First-principles data

Q: What does PBE0-D3(BJ)//ωB97X-D3(BJ) give for the gas-phase dissociation GeCl3(StBu) → GeCl3 + StBu (remark: not checked against measurements)?
A: The BDE at 0 K is 3.03 eV.

Task: estimate the r2SCAN with HSE06 band edges result for Sn on C's site in 3C-SiC [F-43m] (remark: such peaks were too low in GaN).
Answer: E_em (radiative h⁺ capture, initial charge 0) 0.80 eV

Task: estimate the HSE06+D3(BJ) result for an O vacancy near the interface of amorphous SiO2 on monolayer MoS2 (1.8 Å into the amorphous SiO2 from interface 1, at a site bonded to 2 Si) (remark: one site in one model; a metastable level; includes a wider rearrangement of the stack; not converged with the cell's size; this method missed its lab check; includes rebonding).
Answer: vertical level above valence band of monolayer MoS2 (charge +1 to +2) -0.09 eV, Franck-Condon shift in the final state of the +1 → +2 charge transition 1.51 eV and ΔQ between the relaxed geometries of charge states +2 and +1 19.4 amu^½ Å

Task: estimate the ωB97M-V//r2SCAN+rVV10 with a CCSD(T) cluster correction result for the reaction O-SiH(NMe2)2* + OH → O-Si(NMe2)2(OH)* + H (ligand's substitution by a radical; following O-H* + SiH(NMe2)3 → O-SiH(NMe2)2* + HNMe2; the grafted Si is bonded to one O of the surface) on OH-terminated α-cristobalite SiO2(101), 4.9 single SiOH/nm² (in-plane supercell area 1.63 nm²) (remark: not checked against measurements; a higher saddle may lie on the way; depends on whether the radical takes a hydrogen bond; the surface has already gained unpaired spins).
Answer: ΔE‡ (from the adsorbed state) -0.10 eV

Q: What does r2SCAN+rVV10 give for the etch step CF4(g) → CF3 (on 1 Ir and 1 O) + F (on 1 Ir) (CF4 breaking its C-F bond) on adsorbate-free IrO2(110) (1.20 nm² slab cell) (remark: not checked against measurements; a structure isn't fully relaxed)?
A: The barrier height measured from the adsorbed state is 1.63 eV, the apparent activation barrier relative to the separated reactants is 1.01 eV, the reverse activation barrier, E_a,rev is 3.42 eV and the overall activation energy, taken as the largest climb from any state to a later one is 1.63 eV.

Task: estimate the r²SCAN result for the Co-decorated (10-11)[1-210] symmetric tilt grain boundary in hcp Ru (Ru-site substitution, solute areal density 2.53 nm⁻²) (remark: the functionals differ on the solute's moment).
Answer: Co impurity moment 1.43 Bohr magnetons

Task: estimate the ωB97X-D3(BJ) result for gaseous SnMe(NH2)3 (name: triamido(methyl)tin).
Answer: Hirshfeld partial charge on tin 0.64 e, Hirshfeld fragment charge of the CH3 ligand -0.09 e and Hirshfeld charge on each NH2 ligand -0.18 e

Q: What does B2GP-PLYP-D3(BJ)//ωB97X-D3(BJ) give for the electron-attachment-induced fragmentation of vapor-phase MoBr2 into MoBr⁻ and neutral Br (remark: not checked against measurements)?
A: The reaction threshold energy from thermochemistry at 0 K is 2.16 eV.

Q: What does RPBE//rev-vdW-DF2 give for loss of the cyclo-CCHCHCHCHCH ligand from Mo(cyclo-CCHCHCHCHCH)(C6H6)* to the Mo(321) surface, leaving Mo(C6H6)* (remark: this method puts whole depositions too far uphill)?
A: The energy change of the surface reaction, each species adsorbed on its own is 0.08 eV.

Task: estimate the HSE06 result for substitutional Cr on the Ga site in gallium(III) nitride (charge +1, spin 1, about C3v symmetry, nucleus: N with 4 Ga at 1.94 to 1.95 Å, 3.75 Å from the atom with the most spin, mean of 6 alike).
Answer: ¹⁴N A-tensor eigenvalue of smallest magnitude 0.30 MHz, ¹⁴N principal hyperfine coupling constant (middle by magnitude) 0.36 MHz, largest-magnitude principal value of the ¹⁴N hyperfine tensor 0.69 MHz and core-polarization correction to the ¹⁴N Fermi-contact hyperfine coupling -0.04 MHz

Task: estimate the transition-state theory on optB88-vdW//r2SCAN+rVV10 result for GaCl3 adsorbed on bare TiN(100) (1.16 nm² cell) (remark: not checked against measurements; the adsorbed molecule has a nearly broken bond).
Answer: Arrhenius activation energy of molecular desorption at 250 °C 3.45 eV, lg(k_des/s⁻¹), molecular desorption, T = 150 °C -25.0, lg(k_des/s⁻¹), molecular desorption, T = 250 °C -17.1, lg(k_des/s⁻¹), molecular desorption, T = 350 °C -11.8 and lg(k_des/s⁻¹), molecular desorption, T = 450 °C -8.0

Task: estimate the HSE06 result for substitutional Rh on the Ga site in beta-gallia [C2/m, No. 12] (most favourable atomic arrangement for each defect charge) (remark: the supercell may bias an open shell's anisotropy; not checked against measurements).
Answer: CTL (+2/+1) referenced to the valence band edge, cell volume changed hydrostatically by -1.5% 0.309 eV, CTL (+2/+1) referenced to the valence band edge, cell volume changed hydrostatically by +1.5% 0.339 eV, ε(+2/+1) − E_VBM at -2% biaxial (001) strain 0.320 eV, ε(+2/+1) − E_VBM at +2% biaxial (001) strain 0.245 eV, thermodynamic transition level ε(+2/+1) relative to the valence band maximum, uniaxial stress along [100] giving -1% strain 0.329 eV and thermodynamic transition level ε(+2/+1) relative to the valence band maximum, uniaxial stress along [100] giving +1% strain 0.317 eV

Task: estimate the LAK on r2SCAN geometries result for InGaZnO4 (R3m) containing 3.1×10²¹ cm⁻³ of Hf_In defects (25% of In sites) (Ga/Zn layer-ordered crystal, periodic neutral dopants, pristine r2SCAN cell, no SOC) (remark: not checked against measurements).
Answer: number of free electrons per dopant atom 1

Task: estimate the PBEsol (partly with r2SCAN force constants) + T-matrix and Boltzmann transport result for substitutional Sn on the As site in indium(III) arsenide (charge state -1, free-carrier scattering neglected, defect concentration 1 × 10²⁰ cm⁻³) (remark: the same calculation in r2SCAN missed its lab check on dopants that give free carriers; the defect's scattering is probably a little low; the host's gap nearly or wholly closes in this functional).
Answer: lattice thermal conductivity (LTC) at T = 200 K 21.5 W/mK, lattice thermal conductivity (LTC) at T = 400 K 10.7 W/mK and lattice thermal conductivity (LTC) at T = 600 K 6.90 W/mK

Q: What does ωB97M-V without VV10//ωB97X-D3(BJ) give for gaseous TiBr3 (name: titanium tribromide)?
A: The magnitude of the dipole moment is 0.00 D.

Task: estimate the r²SCAN result for an In atom (bonded to 5 O; 2.65 Å from the defect) at interstitial H (charge +1; as a hydroxyl; nearest metals In at 2.6 Å, In at 2.6 Å, In at 2.7 Å, In at 3.1 Å and In at 3.3 Å) in glassy In2O3 (remark: such values missed their lab check, which had only other elements; a learned potential made the glass).
Answer: ¹¹⁵In nuclear quadrupole coupling constant (C_Q) -339 MHz and quadrupole asymmetry parameter η 0.13

Task: estimate the RPBE result for S substituting for Al at the coincidence interface of NiAl(110) with bcc Ta(110) (interfacial solute density of one atom per 0.70 nm², 2:3 surface cells in coincidence at 0°, tantalum layer strained by 0.1% and 0.1%) (remark: the same calculation in r2SCAN missed its lab check; an idealized interface, with no sites tried inside the Ta; the conductor would break within itself first).
Answer: solute-induced change in the work of separation per solute atom in the Rice-Wang model, solute on the Ta side after fracture (negative = embrittling) -2.21 eV

Task: estimate the r2SCAN+rVV10 result for Ti-substituted Hf0.5Zr0.5O2 with the tetragonal P42/nmc structure and an Ti cation fraction of 6.25% (in-plane cell vectors of the polar phase's (111) plane scaled by -1% biaxial strain, own orientation of lowest energy, one special quasi-random Hf15Zr15Ti2O64 cell) (remark: this method missed its lab check; the tetragonal cell is distorted, and is tetragonal only on average).
Answer: relative energy with respect to the ferroelectric Pca2_1 film 30.7 meV per formula unit

Task: estimate the HISS + one-dimensional multiphonon theory with HSE06 coupling result for substitutional Li on the Zn site neighboring an In-site vacancy in IGZO [P2/m, No. 10] (ordered cation arrangement, at the In site with 6 O nearest neighbours, mean distance 2.19 Å, net magnetization 2 μB in charge state -2 and 1 μB in charge state -3) (remark: one charge is never the lowest (negative U); the pair isn't bound at some charges; such values missed their lab check badly, and real capture can be far faster).
Answer: σ_n (direct multiphonon, 300 K, q = -2) 1.3e-19 cm²

Q: What does r²SCAN give for polar orthorhombic ZrO2 (space group Pca2_1) with 3.12% of the cations replaced by In and 3.12% by Nb (stress-free, one Zr30InNbO64 SQS, homogeneous ferroelectric reversal, oxygen shifting across the cation planes via the Pbcm phase) (remark: the same calculation in r2SCAN+rVV10 missed its lab check; real films switch at far lower fields)?
A: The intrinsic E_c from the steepest slope of the path (forward) is 14.5 MV/cm and the intrinsic coercive field from max. dE/dP along the path, backward switching is 14.5 MV/cm.

Task: estimate the r2SCAN+rVV10 result for a free-standing (010) slab of antipolar orthorhombic (Pbca) HfO2 with 5 cation layers (pristine surface, indexed using lattice parameters 10.0, 5.2 and 5.0 Å) (remark: not checked against measurements; rough).
Answer: energy of an S = 1 state with respect to the S = 0 state 4.5 eV

Task: estimate the ωB97M-V/C-PCM//B3LYP-D4 result for the aqueous oxidation of the Si-Si bond of SiH2(OH)-Si(SiH3)2GeH3 (a cluster model of SiGe) by HO2⁻ (3 additional explicit water molecules, 1 M etchant, stepwise oxidation) (remark: this method missed its lab check).
Answer: ΔG‡(25 °C, largest rise from reactants or any earlier minimum) 24.5 kJ/mol and lg(k/s⁻¹) per bond from Eyring theory at 25 °C and c(etchant) = 1 mol/L 8.5

Q: What does r²SCAN give for an O atom (bonded to 1 In, 1 Ga and 1 Zn; 3.96 Å from the defect) at interstitial H (charge -1; as a hydroxyl; nearest metals Zn at 2.5 Å, Zn at 2.6 Å, In at 2.7 Å, In at 2.9 Å and Zn at 2.9 Å) in amorphous indium gallium zinc oxide with an atomic ratio of In:Ga:Zn = 2:1:3 (remark: not checked against measurements; a learned potential made the glass; it may ionize in a larger cell; metals trap two of the electrons, and in HSE06 such forms are almost never as stable as charge +1; without the cell's charged background, about 0.2 eV higher per unit of positive charge; with the core hole its sign may differ)?
A: The initial-state O 1s core-level binding energy shift relative to the O average in the defect-free film is -0.56 eV and the ΔE_B(O 1s, initial state) with respect to the same site in the defect-free cell is -0.33 eV.

Task: estimate the r²SCAN result for substitutional Sb in diamond (carbon) (charge-neutral, 1 unpaired spin) (remark: rough, as its electronic state depends on the k-points).
Answer: distance of the antimony atom from its nominal lattice position 0.07 Å

Q: What does TASK on r2SCAN geometries give for In-doped SiGe (F-43m, 7.3×10²⁰ cm⁻³, 3.12% of Ge sites substituted) (ordered alloy, neutral dopants in a periodic supercell, undoped r2SCAN lattice parameters, without SOC) (remark: not checked against measurements)?
A: The valence band edge shift due to doping (lowest split component) is -0.913 eV, the spectral weight of the lowest sublevel of the split valence band edge is 8 %, the valence band edge shift due to doping (second split component from the bottom) is 0.175 eV and the spectral weight of the second-lowest VBM-derived level is 91 %.

Task: estimate the r2SCAN+rVV10 result for polar orthorhombic Hf0.5Zr0.5O2 (space group 29) with cation-site Be at 3.12% and compensating O vacancies on 1.56% of the O sublattice ((111) film, ε_xx = ε_yy = 0%, single SQS cell (Zr16Hf15BeO63)).
Answer: average Bader charge per Be atom 1.76 e, average Bader charge per Hf atom 2.73 e, average Bader charge per Zr atom 2.69 e and average Bader charge per O atom -1.36 e

Q: What does r2SCAN+rVV10 give for the band of the C-H stretch of CH2 bonded to C and N (the 3rd highest in wavenumber of 3 such; 4 modes per cell) at the reacting site after the step N-H* + Hf(NEtMe)4 → N-Hf(NEtMe)3* + HNEtMe on NH2/H-terminated AlN(10-10) (one NH2 on each surface Al, one H on each surface N) (0.9 nm² per periodic cell) (remark: noisy force constants; the product may have lower forms)?
A: The intensity-weighted mean harmonic frequency is 2893 cm-1, the Morse-estimated fundamental ν_01 is 2757 cm-1 and the harmonic frequency ω of the deuterated analog (D for H) is 2116 cm-1.

Q: What does rev-vdW-DF2 give for O in place of one Ti atom 0.4 Å below the Si/Ti-terminated TiSi(210) surface (axes b < c < a, O relaxes off the site) (remark: this method missed its lab check on pure metals; metastable, as the impurity lies over 1 eV lower away from the site)?
A: The incorporation energy of O in place of Ti (vs. gaseous H2O less H2 for O, crystalline Ti for the removed atom) is 1.68 eV and the E_segr from a like site at 5.1 Å depth to this site (negative if exothermic) is -1.48 eV.

Task: estimate the PBEsol + dilute-defect thermodynamics with r2SCAN vibrations result for a Mo-on-Si antisite defect in pentamolybdenum trisilicide [I4/mcm, No. 140] (4-fold site with point symmetry 422) (remark: not checked against measurements).
Answer: log10 c_eq (per lattice site) at 400 °C, stoichiometric composition -16.2, log10 of the equilibrium defect concentration per lattice site at 400 °C with 0.2 at.% excess Mo -9.9 and log10 of the equilibrium defect concentration per lattice site at 400 °C with 0.2 at.% excess Si -22.5

Q: What does r²SCAN give for an In atom (bonded to 5 O; 2.75 Å from the defect) at interstitial H (charge +1; as a hydroxyl; nearest metals In at 2.7 Å, In at 2.7 Å, In at 2.8 Å, In at 2.8 Å and In at 2.9 Å) in amorphous indium gallium zinc oxide with an atomic ratio of In:Ga:Zn = 10:1:1 (remark: such values missed their lab check, which had only other elements; a learned potential made the glass)?
A: The ¹¹⁵In nuclear quadrupole coupling constant (C_Q) is 161 MHz and the quadrupole asymmetry parameter η is 0.56.

Q: What does transition-state theory on r2SCAN+rVV10 give for the reaction [C6H6N]* + Mo(NtBu)2(NMe2)2 → NMe2* + [C6H6N]Mo(NtBu)2(NMe2) (Mo(NtBu)2(NMe2)2 = bis(tert-butylimido)bis(dimethylamido)molybdenum) at a full inhibitor layer of aniline (bound by aniline + OH* → C6H6N* + H2O; 4.5 per nm²) on a-Al2O3 with a surface OH coverage of 7.2 per nm² (lateral cell area 1.11 nm², under 10 Pa of gas) (remark: not checked against measurements; a higher saddle may lie on the way; a surface atom is drawn up, over an unknown barrier; an inhibitor lifts off the surface, over an unknown barrier; crowded by its periodic images; from a constrained structure, not a true saddle; includes a rearrangement of the surface; one patch of a glass that a learned potential made; the slab has a lower form; the top may be a constrained point on the way into the layer; with estimated vibrations)?
A: The Arrhenius activation energy of the reaction from the adsorbed state at 250 °C is 3.40 eV, the log10 of the prefactor of the reaction from the adsorbed state in s⁻¹ at 250 °C is 10.2 and the log10 of the surface reaction rate constant relative to the adsorbed state, k in s⁻¹, T = 250 °C is -22.6.

Task: estimate the HSE06 (relaxed in HSE06) result for oxygen interstitial (O_i) in a-In-Ga-Zn-O with In:Ga:Zn = 4:1:1 (site hosting a peroxo group at defect charge 0, one O having In neighbors at 2.12 and 2.29 Å, its partner Ga at 2.07 Å and In at 2.17 and 2.49 Å) (remark: a learned potential made the glass; not checked against measurements, and a related check on crystals missed; one site in one model; includes a lasting rearrangement of the glass).
Answer: effective correlation energy U -0.58 eV